{"compound": "Sr2ErPt4Si3", "space_group": "P-4m2", "method": "DFT (PBEsol)", "density [g/cm³]": 10.26, "mean distance to the nearest neighbour [Å]": 2.642, "lattice constant a [Å]": 4.298, "lattice constant c [Å]": 10.57, "mean distance from the Si site to its first shell of neighbours [Å]": 2.645}
{"compound": "CoSi2", "space_group": "P6/mmm", "method": "r2SCAN meta-GGA", "density [g/cm³]": 5.266, "mean distance to the nearest neighbour [Å]": 2.409, "lattice constant a [Å]": 4.109, "lattice constant c [Å]": 2.482, "shortest distance from Co to another atom [Å]": 2.482, "lab value": "CoSi2 (cubic, Fm-3m): density 4.94 g/cm³ (theoretical density)"}
{"compound": "V2TiSe4Te2", "space_group": "P-6m2", "method": "rev-vdW-DF2", "density [g/cm³]": 5.887, "mean distance to the nearest neighbour [Å]": 2.595, "lattice constant a [Å]": 3.405, "lattice constant c [Å]": 20.25, "mean distance from the Ti site to its 6 nearest neighbours [Å]": 2.758}
{"compound": "Hf10Al6N", "space_group": "P-31m", "method": "r2SCAN meta-GGA", "density [g/cm³]": 10.26, "mean distance to the nearest neighbour [Å]": 2.603, "lattice constant a [Å]": 8.050, "lattice constant c [Å]": 5.654, "mean distance from the Al site to its 12 nearest neighbours [Å]": 3.018}
{"compound": "Al4 Co1 Ir1 Ni2", "space_group": "Amm2", "method": "DFT (PBEsol)", "density [g/cm³]": 8.177, "mean distance to the nearest neighbour [Å]": 2.484, "lattice constant a [Å]": 2.880, "lattice constant b [Å]": 5.692, "lattice constant c [Å]": 11.80, "mean distance from the Ir site to its 14 nearest neighbours [Å]": 2.700}
{"compound": "C10ZnMn2O10", "space_group": "P-1", "method": "r2SCAN+rVV10", "density [g/cm³]": 2.317, "mean distance to the nearest neighbour [Å]": 1.259, "lattice constant a [Å]": 6.069, "lattice constant b [Å]": 6.088, "lattice constant c [Å]": 8.992, "mean distance from the Zn site to its 2 nearest neighbours [Å]": 2.421}
{"compound": "Ga2 P2 Yb1", "space_group": "P-3m1", "method": "DFT (PBEsol)", "density [g/cm³]": 6.612, "mean distance to the nearest neighbour [Å]": 2.510, "lattice constant a [Å]": 4.296, "lattice constant c [Å]": 5.883, "mean distance from the Ga site to its 4 nearest neighbours [Å]": 2.489}
{"compound": "Al1 Ta4 W5", "space_group": "P4/mmm", "method": "r2SCAN meta-GGA", "density [g/cm³]": 16.78, "mean distance to the nearest neighbour [Å]": 2.768, "lattice constant a [Å]": 3.277, "lattice constant c [Å]": 15.39, "mean distance from the Al site to its 8 nearest neighbours [Å]": 2.686}
{"compound": "In1 Po2 Sc1", "space_group": "P-3m1", "method": "r2SCAN meta-GGA", "density [g/cm³]": 7.108, "mean distance to the nearest neighbour [Å]": 3.152, "lattice constant a [Å]": 4.331, "lattice constant c [Å]": 8.307, "mean distance from the Po site to its 3 nearest neighbours [Å]": 3.042}
{"compound": "Mg1 O6 Sc2 Sn1", "space_group": "P-6m2", "method": "HSE06 hybrid DFT", "density [g/cm³]": 4.556, "mean distance to the nearest neighbour [Å]": 1.996, "lattice constant a [Å]": 3.487, "lattice constant c [Å]": 11.39, "mean distance from the Sn site to its 5 nearest neighbours [Å]": 1.988}
{"compound": "Cu2 Hg1 Se2 Si1 Te2", "space_group": "Aem2", "method": "r2SCAN meta-GGA", "density [g/cm³]": 6.267, "mean distance to the nearest neighbour [Å]": 2.460, "lattice constant a [Å]": 8.424, "lattice constant b [Å]": 8.346, "lattice constant c [Å]": 11.59}
{"compound": "Fe6 Mo1 Ti5", "space_group": "Immm", "method": "DFT (PBEsol)", "density [g/cm³]": 7.436, "mean distance to the nearest neighbour [Å]": 2.526, "lattice constant a [Å]": 4.135, "lattice constant b [Å]": 5.841, "lattice constant c [Å]": 12.39, "mean distance from the Mo site to its 8 nearest neighbours [Å]": 2.527}